{"compound": "NaCl-type MgO with 2 Ti on Mg sites and 2 vacant Mg sites in 16 formula units", "system": "lowest-energy configuration found, zero stress, SG C2/m, pseudocubic a ≤ b ≤ c, single-domain, 0 K, strain held fixed", "method": "r²SCAN+rVV10 with PBEsol's Born charges and ε∞", "remark": "not checked against measurements; r2SCAN+rVV10 misses the rise in permittivity seen in real (Be,Mg)O films", "εr along a between E = −1 and +1 MV/cm": 17.9, "Pa(1 MV/cm) − Pa(0) [μC/cm2]": 1.50, "volumetric energy density on charging to 1 MV cm⁻¹ along a [J/cm³]": 0.75}
{"compound": "RP-phase Sr4Ti3O10 co-doped with 1 La and 1 Na at the Sr site per 2 f.u.", "system": "lowest-energy arrangement among those sampled, no residual stress, space group P1, a ≤ b on the ideal RP lattice, single domain, 0 K, constant-strain conditions", "method": "LDA", "remark": "the same calculation in r2SCAN+rVV10 missed its lab check; the Ruddlesden-Popper cell can't hold tilts that may lower it; the cell is polar, so this may be a frozen ferroelectric's response", "εr along a between E = −1 and +1 MV/cm": 102, "field-induced polarization along a at 1 MV/cm (stiffer sense) [μC/cm2]": 8.87, "energy-storage density W at E = 1 MV/cm (E ∥ a, stiffer sense) [J/cm³]": 4.26, "ΔPa at E = 1 MV/cm (softer polarity) [μC/cm2]": 9.00, "ESD at 1 MV/cm along a (softer bias polarity) [J/cm³]": 4.34}
{"compound": "(Y, Ta) co-doped SrZrO3 perovskite (1 Y and 1 Ta on Zr sites per 8 f.u.)", "system": "lowest-energy configuration found, zero stress, SG P-1, pseudocubic a ≤ b ≤ c, single-domain, 0 K, strain held fixed", "method": "r²SCAN+rVV10 with PBEsol's Born charges and ε∞", "remark": "not checked against measurements", "εr along a between E = −1 and +1 MV/cm": 44.2, "Pa(1 MV/cm) − Pa(0) [μC/cm2]": 3.82, "volumetric energy density on charging to 1 MV cm⁻¹ along a [J/cm³]": 1.90}
{"compound": "anatase TiO2 co-doped with 1 Ga and 1 Sb on Ti sites per 16 formula units", "system": "lowest-energy ordering among those searched, stress-free, space group Pm, ideal anatase axes with a ≤ b, single domain at 0 K, strain fixed", "method": "LDA", "remark": "the same calculation in r2SCAN+rVV10 missed its lab check", "εr along b between E = −1 and +1 MV/cm": 45.4, "induced polarisation along the b axis at 1 MV/cm, in the stiffer sense [μC/cm2]": 3.92, "energy-storage density W at E = 1 MV/cm (E ∥ b, stiffer polarity) [J/cm³]": 1.96, "P_ind along b at 1 MV/cm (softer field polarity) [μC/cm2]": 3.94, "volumetric capacitive energy density at 1 MV cm⁻¹ along b, for the field sign giving the larger induced polarization [J/cm³]": 1.97}
{"compound": "a (001) superlattice of anatase TiO2 and SiO2", "system": "2 and 1 cation planes in turn, stress-free, space group C2/c, the ideal anatase cell's axes a ≤ b, single domain at 0 K and fixed strain", "method": "r²SCAN+rVV10 with PBEsol's Born charges and ε∞", "remark": "this method missed its lab check", "effective dielectric permittivity across the layers for a field swing of ±1 MV/cm": 13.0, "ΔP⊥ at an out-of-plane field of 1 MV/cm [μC/cm2]": 1.06, "out-of-plane ESD at 1 MV/cm [J/cm³]": 0.53}
{"compound": "perovskite SrTiO3 with 4 Sr replaced by Ba and 4 Ti by Hf in a supercell of 8 formula units", "system": "one SQS, relaxed to zero stress, SG Cc, axes pseudocubic with a ≤ b ≤ c, single-domain state at 0 K, constant-strain", "method": "r²SCAN+rVV10 with PBEsol's Born charges and ε∞", "remark": "this method missed its lab check; omits the quantum motion that keeps real SrTiO3 non-polar", "εr along a between E = −1 and +1 MV/cm": 55.5, "field-induced polarization along a at 1 MV/cm (stiffer sense) [μC/cm2]": 4.51, "energy-storage density W at E = 1 MV/cm (E ∥ a, stiffer sense) [J/cm³]": 2.20, "ΔPa at E = 1 MV/cm (softer polarity) [μC/cm2]": 5.15, "ESD at 1 MV/cm along a (softer bias polarity) [J/cm³]": 2.64}
{"compound": "(Sc, Nb) co-doped BaTiO3 perovskite (1 Sc and 1 Nb on Ti sites per 8 f.u.)", "system": "minimum-energy arrangement among those tried, cell and ions relaxed to zero stress, Cm, pseudocubic directions a ≤ b ≤ c, single-domain state, fixed cell, 0 K", "method": "r²SCAN+rVV10 with PBEsol's Born charges and ε∞", "remark": "this method missed its lab check; seems to include a switch that may be irreversible; the cell is polar, so this may be a frozen ferroelectric's response", "εr along b between E = −1 and +1 MV/cm": 141, "induced polarisation along the b axis at 1 MV/cm, in the stiffer sense [μC/cm2]": 4.84, "energy-storage density W at E = 1 MV/cm (E ∥ b, stiffer polarity) [J/cm³]": 2.23, "P_ind along b at 1 MV/cm (softer field polarity) [μC/cm2]": 19.93, "volumetric capacitive energy density at 1 MV cm⁻¹ along b, for the field sign giving the larger induced polarization [J/cm³]": 6.67}
{"compound": "(Ga, Nb) co-doped BaZrO3 perovskite (1 Ga and 1 Nb on Zr sites per 8 f.u.)", "system": "lowest-energy configuration found, zero stress, SG C2/m, pseudocubic a ≤ b ≤ c, single-domain, 0 K, strain held fixed", "method": "r²SCAN+rVV10 with PBEsol's Born charges and ε∞", "remark": "not checked against measurements; its symmetry isn't settled", "εr along c between E = −1 and +1 MV/cm": 78.2, "field-induced polarization at 1 MV/cm along the c axis [μC/cm2]": 6.84, "volumetric capacitive energy density at 1 MV cm⁻¹ along c [J/cm³]": 2.25}
{"compound": "(110)-oriented BaTiO3/CaTiO3 perovskite superlattice", "system": "1 and 1 cation planes in turn, stress-free, space group Amm2, pseudocubic axes a ≤ b, single domain at 0 K and fixed strain", "method": "PBEsol", "remark": "the same calculation in r2SCAN+rVV10 missed its lab check; functionals give different forms of the perovskite cell; the cell is polar, so this may be a frozen ferroelectric's response", "effective dielectric permittivity across the layers for a field swing of ±1 MV/cm": 33.2, "out-of-plane induced polarization at a field of 1 MV/cm, stiffer sense [μC/cm2]": 2.80, "Wst at 1 MV/cm out of plane, in the stiffer sense [J/cm³]": 1.39, "out-of-plane induced polarization at a field of 1 MV/cm, softer sense [μC/cm2]": 2.89, "energy storage density at E = 1 MV/cm perpendicular to the layers, softer sense of the field [J/cm³]": 1.46}
{"compound": "Ba4Ti3O10 in the Ruddlesden-Popper structure", "system": "(001) film at -2% biaxial strain, space group Fmm2, the ideal Ruddlesden-Popper cell's axes a ≤ b, single domain at 0 K and fixed strain", "method": "PBEsol", "remark": "the same calculation in r2SCAN+rVV10 missed its lab check; functionals disagree on whether it's polar; the soft mode is very sensitive to the pseudopotentials; the cell is polar, so this may be a frozen ferroelectric's response", "out-of-plane εr between E = −1 and +1 MV/cm": 60.5, "change in out-of-plane polarization from 0 to 1 MV/cm [μC/cm2]": 5.27, "dielectric energy storage density under a field of 1 MV/cm perpendicular to the film [J/cm³]": 2.62}